Calculated properties

| Compound | Space group | Case | Method | Density of states within about 0.2 eV of the Fermi energy [states/eV per atom] |
|---|---|---|---|---|
| cubic Al | P4_132 | (0 0 1) surface plane, 8.7 Å film | r2SCAN+D4 | 0.363 |